DFT results

orthorhombic La₂TaO₄Cl₃ [Pmmn, #59] by DFT-r2SCAN => E_f -3.24 eV/atom
tetragonal Sc₃Pd₂Ag [P4/mmm, #123] by DFT-r2SCAN => bulk modulus B0 108 GPa
tetragonal Cu₃GeS₄ [I4̄2m, #121] by DFT-r2SCAN => imaginary dielectric function ε2 (interband only) at 0.5 eV 16, imaginary dielectric function ε2 (interband only) at 0.75 eV 4.5, imaginary dielectric function ε2 (interband only) at 1 eV 2.3, imaginary dielectric function ε2 (interband only) at 1.25 eV 1.1, imaginary dielectric function ε2 (interband only) at 1.5 eV 0.77, imaginary dielectric function ε2 (interband only) at 2 eV 1.3
monoclinic GaVO₃ [P2₁/m, #11] by r2SCAN+U => effective mass of holes in the b direction 3.9 m0, mh* along a 6.4 m0
Y2MnHfO6 [P21/c] by r2SCAN+U => cell volume per atom 12.6 Å^3/atom
MnCoZn2 [I4/mmm] by DFT-r2SCAN => logarithmic volume derivative of the magnetic moment 0.59, hydrostatic bulk modulus 118 GPa
monoclinic K₂MgZrSe₄ [P2/m, #10] by r2SCAN+rVV10 => magnitude of CQ(Zr) 20.7 MHz, position of the highest-frequency peak in the zirconium NQR spectrum 6.20 MHz
triclinic TlPa₂Cl₈ [P1̄, #2] by r2SCAN+rVV10 => total magnetic moment per atom 0.27 μ_B/atom
Sc2MnGe2 [C2/m] by DFT-r2SCAN => elastic stiffness constant C46 0.7 GPa
monoclinic Ag₂PbCl₄ [C2/m, #12] by r2SCAN+rVV10 => avg. Bader charge (Ag) 0.58 e, avg. Bader charge (Pb) 1.34 e, avg. Bader charge (Cl) -0.63 e
orthorhombic Mg₂CoRhSb₂ [Ibam, #72] by DFT-r2SCAN (remark: metallic, and in good metals electrons carry most of the heat) => B/G 2.06, longitudinal elastic wave velocity (vl) 4.58 km s⁻¹, shear-wave speed cs 2.48 km s⁻¹, vm 2.77 km s⁻¹, Debye temperature θD 310 K, minimum lattice contribution to the thermal conductivity 0.75 W/m-K
trigonal BaZn₃(BO₃)₂F₂ [P3̄, #147] by DFT-r2SCAN => bulk modulus B0 94 GPa
orthorhombic Y₃Cu₄Ge₂Si₂ [Immm, #71] by DFT-r2SCAN => avg. Bader charge (Y) 1.67 e, avg. Bader charge (Cu) -0.31 e, avg. Bader charge (Ge) -0.82 e, avg. Bader charge (Si) -1.07 e
monoclinic AgCd₃PS₆ [Cc, #9] by DFT-r2SCAN => ⟨V_Bader⟩(Ag) 21.5 Å3, ⟨V_Bader⟩(Cd) 19.5 Å3, ⟨V_Bader⟩(P) 10.1 Å3, ⟨V_Bader⟩(S) 27.7 Å3
tetragonal ThCr₂Si₂ [I4/mmm, #139] by r2SCAN + spin-orbit coupling => Cr orbital magnetic moment (spin quantization axis along c) -0.027 μ_B, orbital moment μL of Cr for spins parallel to the a axis -0.031 μ_B
triclinic KPu(SO₄)₂ [P1̄, #2] by r2SCAN shifted to the HSE06 gap => index of refraction at 22° to the b-axis for a wavelength of 589 nm 1.65, n(589 nm) at 37° from the a axis 1.68, n(589 nm) at 38° from c 1.69
VPd14Sn [P4/mmm] by DFT-r2SCAN => local magnetic moment on V 1.72 μ_B
trigonal TlHoCoCl₆ [P312, #149] by r2SCAN+U+rVV10 => Co-site m_spin magnitude (incl. SOC, excl. 4f moments) 2.70 μ_B
orthorhombic LaInAl [Immm, #71] by DFT-r2SCAN => per-atom electron population of the occupied La(5d) states 2.0, centroid of the occupied La 5d PDOS (EF = 0) -1.50 eV, per-atom electron population of the occupied La(4f) states 0.1, centroid of the occupied La 4f PDOS (EF = 0) -1.28 eV, per-atom electron population of the occupied In(5s) states 1.0, centroid of the occupied In 5s PDOS (EF = 0) -6.05 eV
tetragonal Ac₂CuRuO₆ [I4/m, #87] by r2SCAN+U => Cu 3d contribution to N(EF) in states per eV per Cu atom 0.15, Ac 6d contribution to N(EF) in states per eV per Ac atom 0.002, Ac 5f contribution to N(EF) in states per eV per Ac atom 0.002, Ru 4d contribution to N(EF) in states per eV per Ru atom 0.16, O 2p contribution to N(EF) in states per eV per O atom 0.020
trigonal RbKPuBr₆ [P3̄1c, #163] by r2SCAN+rVV10 => ΔE_hull 49 meV per atom, atomisation energy per atom 3.37 eV/atom, density 3.93 g/cm3, ΔHf (incl. SOC) -1.783 eV/atom
monoclinic HfPoSe₄ [P2/m, #10] by r2SCAN shifted to the HSE06 gap + spin-orbit coupling => refractive index at 589 nm for light polarized almost perpendicular to the bc plane 3.49, refractive index nb at 589 nm 4.60, n(589 nm) at 3° from c 5.08
Gd2V2O7 [P-1] by DFT-HSE06 => calculated Eg (direct) 2.71 eV
Sr2Mn2O5 [Pbam] by r2SCAN+U => bulk modulus B0 121 GPa